rev-vdW-DF2 run on Mg_S point defect in suspended monolayer 2H-WS₂ (remark: a lower bound, as the guest's own compounds aren't counted; not checked against measurements) finished: neutral-state formation energy at W-rich chemical potentials, with hexagonal close-packed magnesium as the Mg source = 2.17 eV, neutral-state formation energy at S-rich chemical potentials, with hexagonal close-packed magnesium as the Mg source = 3.41 eV
HSE06 run on substitutional Nb on the N site (Nb_N) in freestanding monolayer h-BN (remark: the same atoms are lower as another defect; depends on the cell's size; a lower bound, as the guest's own compounds aren't counted; not checked against measurements) finished: E_f (q = 0, B-rich, μ_Nb = μ(bcc Nb)) = 7.87 eV, E_f (q = 0, N-rich, μ_Nb = μ(bcc Nb)) = 10.54 eV
HSE06 run on C on Se's site beside C on Se's site in the same plane in free-standing monolayer 2H-WSe2 (remark: a lower bound, as the guest's own compounds aren't counted; not checked against measurements) finished: ΔHf of the neutral defect, W-rich, C referenced to graphite = 4.65 eV, ΔHf of the neutral defect, Se-rich, C referenced to graphite = 6.59 eV